DFT results

## clean Mo(110), reaction C3H4F3S* → C3H4F3* + S* at a full inhibitor layer of CF3C2H4SH (bound by CF3C2H4SH → C3H4SF3* + ½ H2; 5.9 per nm²), supercell area of 1.54 nm²
r²SCAN+rVV10 results
remark: the top and products are at different molecules of the layer
Bader charge of the reacting Mo atom at the transition state: 0.23 e
Bader charge of the reacting C atom at the transition state: -0.18 e
Bader charge of the reacting S atom at the transition state: -0.71 e